AgAlSiSe4 in I-4, no. 82 / r2SCAN+rVV10 and r2SCAN / mean longitudinal polar phonon 35 meV
Sr2Pd3O8 in C2/m, no. 12 / r2SCAN meta-GGA / mean longitudinal polar phonon 51 meV
Al2SeS2 in I41md, no. 109 / r2SCAN+rVV10 and r2SCAN / mean longitudinal polar phonon 45 meV
Li2U3O7(PO4)2 in I41/amd, no. 141 / r2SCAN meta-GGA / mean longitudinal polar phonon 61 meV
YP5 in P21/m, no. 11 / r2SCAN meta-GGA / mean longitudinal polar phonon 27 meV
MgWO4 in Pbcn / r2SCAN meta-GGA / mean longitudinal polar phonon 76 meV
LaAuOTe in Cmme / r2SCAN meta-GGA / mean longitudinal polar phonon 33 meV
SrWON2 in P1, no. 1 / r2SCAN meta-GGA / mean longitudinal polar phonon 68 meV
Zn2TeS in Cm / r2SCAN meta-GGA / mean longitudinal polar phonon 33 meV
Li2NiO3 in C2/m, no. 12 / r2SCAN+U / mean longitudinal polar phonon 65 meV
InSb3S6 in P21/m / r2SCAN+rVV10 and r2SCAN / mean longitudinal polar phonon 24 meV
pyrite-type GeN2 in Pa-3 / r2SCAN meta-GGA / mean longitudinal polar phonon 82 meV
ZrPdSn in F-43m, no. 216 / r2SCAN meta-GGA / mean longitudinal polar phonon 27 meV
BaZr4(AsO4)6 in R-3 / r2SCAN meta-GGA / mean longitudinal polar phonon 53 meV
Sn3(PO4)F3 in R3, no. 146 / r2SCAN meta-GGA / mean longitudinal polar phonon 39 meV
InSbSe3 in Cmc21, no. 36 / r2SCAN+rVV10 and r2SCAN / mean longitudinal polar phonon 21 meV
BaLaAgTe3 in P21/m, no. 11 / r2SCAN+rVV10 and r2SCAN / mean longitudinal polar phonon 18 meV
SnSb2O6 in P-31m, no. 162 / r2SCAN meta-GGA / mean longitudinal polar phonon 40 meV
Zn3InGaO6 in R3m, no. 160 / r2SCAN meta-GGA / mean longitudinal polar phonon 65 meV
Ag2Cu2TiS4 in I-42m / r2SCAN meta-GGA / mean longitudinal polar phonon 26 meV
CsCl-type CaO / r2SCAN meta-GGA / mean longitudinal polar phonon 67 meV
BaGa2Te2Se2 in Cccm, no. 66 / r2SCAN+rVV10 and r2SCAN / mean longitudinal polar phonon 20 meV
RhAsTe in P213 / r2SCAN meta-GGA / mean longitudinal polar phonon 29 meV
Hf2TiS6 in C2/m, no. 12 / r2SCAN+rVV10 and r2SCAN / mean longitudinal polar phonon 30 meV
Ta2O5 in Cm / r2SCAN meta-GGA / mean longitudinal polar phonon 74 meV
Pb2TmSbO6 in R-3, no. 148 / r2SCAN meta-GGA / mean longitudinal polar phonon 46 meV
InPSe2S2 in C2 / r2SCAN+rVV10 and r2SCAN / mean longitudinal polar phonon 24 meV
skutterudite IrP3 / r2SCAN meta-GGA / mean longitudinal polar phonon 40 meV
CaAl2Te4 in P4/nbm, no. 125 / r2SCAN+rVV10 and r2SCAN / mean longitudinal polar phonon 25 meV
ordered LiTe0.5S1.5 in P21/c, no. 14 / r2SCAN meta-GGA / mean longitudinal polar phonon 36 meV
CdGaON in Pca21 / r2SCAN meta-GGA / mean longitudinal polar phonon 63 meV
Cu2InGaS4 in I-42m / r2SCAN meta-GGA / mean longitudinal polar phonon 35 meV